DFT results

We ran ωB97M-V//r2SCAN+rVV10 on the reaction Co(CO)2* + H2 → Co(CO)(H2)* + CO (with the co-reactant's H-H bond parted) on amorphous Al2O3 with adsorbed O-Co(CO)2* (OH density 7.2 per nm²) from the reaction of CpCo(CO)2 with O-H* that releases cyclopentadiene (1.11 nm² surface unit cell) (remark: not checked against measurements; one patch of a glass that a learned potential made; the slab has a lower form) and found that its reaction energy (from the separated reactants to the separated products) is 1.03 eV.
We ran ωB97M-V//r2SCAN+rVV10 on the reaction C5H13O2Si* + H* → C3H8 + C2H6O2Si* at a full inhibitor layer of trimethoxy(propyl)silane (bound by Si(nPr)(OMe)3 + H* → SiC5H13O2* + CH4O; 2.0 per nm²) on native oxide of tungsten, modeled as amorphous WO3 with 4.1 OH per nm² (1.46 nm² surface unit cell) (remark: r2SCAN+rVV10 missed its lab check on layers' densities and losses; one patch of a glass that a learned potential made) and found that its reaction energy (to the adsorbed products) is 1.81 eV.
When the reaction [C2H5O]* + MoF6 → F* + [C2H5O]MoF5* at a full inhibitor layer of ethanol (bound by EtOH → C2H5O* + ½ H2; 6.7 per nm²), less one molecule per cell, on bare (110) face of tungsten (1.48 nm² surface unit cell) is calculated with rev-vdW-DF2//r2SCAN+rVV10 (remark: not checked against measurements; other bonds change too; the reference layer relaxed to a lower form), the reaction energy (from the separated reactants to the adsorbed products) is -2.27 eV and the reaction energy (from the separated reactants to the separated products) is -0.45 eV.
When the reaction Ru(EtCp)2 → C14H17Ru* + H* (by C-H scission; Ru(EtCp)2 = bis(ethylcyclopentadienyl)ruthenium) at a full inhibitor layer of butanethiol (bound by BuSH → C4H9S* + ½ H2; 5.9 per nm²), less one molecule per cell, on bare Cu(100) (1.01 nm² cell) is calculated with optB88-vdW//r2SCAN+rVV10 (remark: not checked against measurements; a surface atom is drawn up, over an unknown barrier; the reference layer relaxed to a lower form), the reaction energy (from the separated reactants to the adsorbed products) is 0.61 eV.
We ran r2SCAN+rVV10 on the reaction [CH3S]* + HfCl4 → Cl* + [CH3S]HfCl3 at a full inhibitor layer of methanethiol (bound by MeSH + OH* → CH3S* + H2O; 3.3 per nm²) on amorphous HfO2 with 6.7 OH per nm² (1.19 nm² cell) (remark: not checked against measurements; one patch of a glass that a learned potential made) and found that its reaction energy (from the separated reactants to the separated products) is 0.05 eV.
When the reaction Ru(tmm)(CO)3 → C7H5O3Ru* + H* (by C-H scission; Ru(tmm)(CO)3 = tricarbonyl(trimethylenemethane)ruthenium) at a full inhibitor layer of benzenethiol (bound by PhSH → C6H5S* + ½ H2; 1.9 per nm²) on bare Ru(0001) (1.57 nm² cell) is calculated with optB88-vdW//r2SCAN+rVV10 (remark: not checked against measurements; the inhibitors move aside, over an unknown barrier), the reaction energy (from the separated reactants to the adsorbed products) is -0.20 eV.
We ran r2SCAN+rVV10 on the reaction O-H* + MoCl5 → O-MoCl4* + HCl at a full inhibitor layer of (dimethylamino)dimethyl(3,3,3-trifluoropropyl)silane (bound by SiMe2(C2H4CF3)(NMe2) + H* → SiC5H10F3* + C2H7N; 2.1 per nm²) on amorphous SiO2 with 4.1 OH per nm² (1.45 nm² cell) (remark: not checked against measurements; one patch of a glass that a learned potential made; the slab has a lower form) and found that its reaction energy (from the separated reactants to the adsorbed products) is 0.48 eV and its reaction energy (from the separated reactants to the separated products) is 0.35 eV.
When the reaction [C4H9O3P]H* + Hf(NMe2)4 → [C4H9O3P]Hf(NMe2)3* + HNMe2 (Hf(NMe2)4 = tetrakis(dimethylamido)hafnium) at a full inhibitor layer of butylphosphonic acid (bound by BuPO3H2 + OH* → PC4H10O3* + H2O; 3.4 per nm²), less one molecule per cell, on amorphous MoO3 with an OH density of 4.1 nm⁻², as a model of native Mo oxide (1.46 nm² surface unit cell) is calculated with optB88-vdW//r2SCAN+rVV10 (remark: not checked against measurements; may be too low, as electrons probably enter the slab's coarsely sampled conduction band; one patch of a glass that a learned potential made; the reference layer relaxed to a lower form), the reaction energy (from the separated reactants to the adsorbed products) is -3.37 eV.
We ran optB88-vdW//r2SCAN+rVV10 on the reaction Mo(CO)6 → Mo(CO)5* + CO* at a full inhibitor layer of bis(dimethylamino)dimethylsilane (bound by SiMe2(NMe2)2 → SiC4H12N* + C2H6N*; 1.1 per nm²), less one molecule per cell, on TiN(100) (clean surface) (1.78 nm² surface unit cell) (remark: not checked against measurements; its electronic state is in doubt) and found that its reaction energy (from the separated reactants to the adsorbed products) is -2.09 eV.
We ran ωB97M-V//r2SCAN+rVV10 on the reaction Si-H* + Ru(dmbd)(CO)3 → Si-Ru(CO)3(dmbd·H)* (Ru(dmbd)(CO)3 = tricarbonyl(2,3-dimethylbutadiene)ruthenium) on β-Si3N4(0001) with 6.0 Si-H and 6.0 NH per nm² (1.50 nm² cell) (remark: not checked against measurements) and found that its reaction energy (from the separated reactants to the adsorbed products) is 0.49 eV.
We ran HSE06-D3(BJ)//r2SCAN+rVV10 on the reaction [C6H6N]* + Ru(EtCp)2 → EtCp* + [C6H6N]Ru(EtCp) (Ru(EtCp)2 = bis(ethylcyclopentadienyl)ruthenium) at a full inhibitor layer of aniline (bound by aniline + OH* → C6H6N* + H2O; 3.3 per nm²), less one molecule per cell, on hydroxylated hexagonal La2O3(0001), with 10.0 OH per nm² (1.20 nm² cell) (remark: not checked against measurements; the slab has a lower form; the surface has many forms, and lower ones may exist) and found that its reaction energy (from the separated reactants to the separated products) is 2.92 eV.
We ran optB88-vdW//r2SCAN+rVV10 on the reaction O-H* + MoF6 → O-MoF5* + HF on Si0.5Ge0.5(100) whose mixed Si-Ge dimers bear OH on Si and H on Ge, on alternating sides of the row (1.22 nm² surface unit cell) (remark: not checked against measurements; one random arrangement of the alloy) and found that its reaction energy (from the separated reactants to the adsorbed products) is -1.40 eV, its reaction energy (from the separated reactants to the separated products) is -1.01 eV and its desorption energy of the gaseous product is 0.39 eV.
We ran rev-vdW-DF2//r2SCAN+rVV10 on the reaction Ge2H6 → GeH2(GeH3)* + H* (opening one of the surface's Si-Si bonds) on H-terminated Si(110) (one H per top-layer Si atom) (1.25 nm² surface unit cell) (remark: not checked against measurements; other bonds change too) and found that its reaction energy (from the separated reactants to the adsorbed products) is 0.61 eV.
We ran rev-vdW-DF2//r2SCAN+rVV10 on the reaction HfCp(OMe)3 → Hf(C5H5)(OMe)2* + OMe* (HfCp(OMe)3 = (cyclopentadienyl)trimethoxohafnium) on bare cubic TaN(100), distorted (1.54 nm² surface unit cell) (remark: not checked against measurements; a structure isn't fully relaxed; its electronic state is in doubt; the ideal slab's distortion is peculiar to this cell) and found that its reaction energy (from the separated reactants to the adsorbed products, with the surface annealed) is -2.91 eV.
We ran optB88-vdW//r2SCAN+rVV10 on the reaction Hf(MeCp)2Me2 → Hf(MeCp)Me2* + MeCp* (Hf(MeCp)2Me2 = dimethylbis(methylcyclopentadienyl)hafnium) on bare (110) face of molybdenum (1.12 nm² surface unit cell) (remark: not checked against measurements) and found that its reaction energy (from the separated reactants to the adsorbed products, with the surface annealed) is -2.70 eV.
We ran rev-vdW-DF2//r2SCAN+rVV10 on the reaction O-H* + RuCpEt(CO)2 → O-Ru(C5H5)(CO)2* + C2H6 (RuCpEt(CO)2 = dicarbonyl(cyclopentadienyl)(ethyl)ruthenium) on wurtzite CoO(0001) with 5.7 bridging OH per nm² (a model of cobalt's native oxide) (1.40 nm² cell) (remark: not checked against measurements; this method nearly closes the oxide's gap) and found that its reaction energy (from the separated reactants to the adsorbed products) is -0.22 eV, its reaction energy (from the separated reactants to the separated products) is 0.07 eV and its desorption energy of the gaseous product is 0.30 eV.
When the reaction Ru(EtCp)2 → C14H17Ru* + H* (by C-H scission; Ru(EtCp)2 = bis(ethylcyclopentadienyl)ruthenium) on bare (110) face of tantalum (1.23 nm² surface unit cell) is calculated with r2SCAN+rVV10 (remark: not checked against measurements), the reaction energy (from the separated reactants to the adsorbed products) is -4.95 eV.